First-principles data

Task: estimate the BEEF-vdW on rev-vdW-DF2 geometries result for an ordered monolayer of the aminosilane C15H35NOSi (O-H* + R-SiMe2(NMe2) → O-SiMe2R* + HNMe2, R = 11-hydroxyundecyl) on 4H-SiC(0001) surface with 1 ML OH (one per outermost Si atom) (areal density 2.44 nm⁻², 1-molecule supercell) (remark: this kind of calculation missed its lab check; on the hexagonally stacked one of this polytype's two terraces; such changes were mostly too negative; the uncoated slab has two close forms, which differ in work function).
Answer: change in work function on coating (the step in the vacuum level, with no band bending) 0.62 eV

Task: estimate the optB88-vdW on rev-vdW-DF2 geometries result for an ordered monolayer of the sulfonic acid C6H6O3S (R-SO3H → RSO3* + ½ H2, R = phenyl) on bare Ni(111) (3.21 molecules per nm², 1 per cell) (remark: this kind of calculation missed its lab check; such changes were mostly too negative; noisy by about 0.05 eV).
Answer: change in work function on coating -0.64 eV

Q: What does rev-vdW-DF2 give for an ordered monolayer of the sulfonic acid C6H6O3S (R-SO3H → RSO3* + ½ H2, R = phenyl) on uncoated TiN(100) substrate (areal density 3.74 nm⁻², 1-molecule supercell) (remark: this kind of calculation missed its lab check; such changes were mostly too negative)?
A: The change in work function on coating is 0.45 eV.

Q: What does r2SCAN+rVV10 on rev-vdW-DF2 geometries give for an ordered monolayer of the carboxylic acid C7H6O2 (R-COOH → RCOO* + ½ H2, R = phenyl) on uncoated TiC(100) substrate (areal density 4.29 nm⁻², 2-molecule supercell) (remark: this kind of calculation missed its lab check; such changes were mostly too negative)?
A: The change in work function on coating is -0.78 eV.

Task: estimate the r2SCAN+rVV10 on rev-vdW-DF2 geometries result for an ordered monolayer of the carboxylic acid C19H38O2 (R-COOH → RCOO* + H*, R = octadecyl, H* on a surface anion) on bare SnO2(110) in the rutile structure (areal density 4.66 nm⁻², 2-molecule supercell) (remark: this kind of calculation missed its lab check; sensitive to the slab's thickness; such changes were mostly too negative; not every molecule is bonded to the surface; protons moved, so the layer isn't quite the equation's product).
Answer: change in work function on coating (the step in the vacuum level, with no band bending) -2.16 eV

Task: estimate the r2SCAN+rVV10 on rev-vdW-DF2 geometries result for an ordered monolayer of the alcohol C4H10O (R-OH → RO* + H*, R = butyl, H* on a surface anion) on bare TiO2(110) in the rutile structure (areal density 2.61 nm⁻², 1-molecule supercell) (remark: this kind of calculation missed its lab check; sensitive to the slab's thickness; such changes were mostly too negative).
Answer: change in work function on coating (the step in the vacuum level, with no band bending) -1.42 eV

Q: What does rev-vdW-DF2 give for an ordered monolayer of the thiol C11H25NS (R-SH → RS* + ½ H2, R = 11-aminoundecyl) on bare Ta(110) (3.72 molecules per nm², 2 per cell) (remark: this kind of calculation missed its lab check; such changes were mostly too negative)?
A: The change in work function on coating is -2.55 eV.

Q: What does BEEF-vdW on rev-vdW-DF2 geometries give for an ordered monolayer of the amine C18H39N (R-NH2 → RNH2*, R = octadecyl) on (0001) face of bare rhenium (areal density 5.08 nm⁻², 1-molecule supercell) (remark: this kind of calculation missed its lab check; such changes were mostly too negative)?
A: The change in work function on coating is -3.07 eV.

Task: estimate the rev-vdW-DF2 result for an ordered monolayer of the phosphonic acid C8H19O3P (R-PO(OH)2 → RPO3* + H2, R = octyl) on uncoated RuAl(110) substrate (areal density 3.19 nm⁻², 2-molecule supercell) (remark: this kind of calculation missed its lab check; r2SCAN+rVV10's magnetism here may be an artefact; such changes were mostly too negative; the molecules pull a cation off the surface, and may etch it).
Answer: change in work function on coating -1.19 eV

Task: estimate the BEEF-vdW on rev-vdW-DF2 geometries result for an ordered monolayer of the alkyne C12H5F17 (R-C≡CH → RCC* + ½ H2, R = 1H,1H,2H,2H-perfluorodecyl) on (0001) face of bare ruthenium (areal density 3.17 nm⁻², 2-molecule supercell) (remark: this kind of calculation missed its lab check; such changes were mostly too negative).
Answer: change in work function on coating 0.48 eV

Task: estimate the optB88-vdW on rev-vdW-DF2 geometries result for an ordered monolayer of the phosphonic acid C12H27O3P (R-PO(OH)2 → RPO3H* + H*, R = dodecyl, H* on a surface anion) on uncoated GaN(10-10) substrate (areal density 4.06 nm⁻², 2-molecule supercell) (remark: this kind of calculation missed its lab check; such changes were mostly too negative; protons moved, so the layer isn't quite the equation's product).
Answer: change in work function on coating (the step in the vacuum level, with no band bending) 0.53 eV

Task: estimate the rev-vdW-DF2 result for an ordered monolayer of the phosphonic acid C8H19O3P (R-PO(OH)2 → RPO3H* + ½ H2, R = octyl) on (111) face of bare rhodium (areal density 4.02 nm⁻², 1-molecule supercell) (remark: this kind of calculation missed its lab check; such changes were mostly too negative).
Answer: change in work function on coating -1.62 eV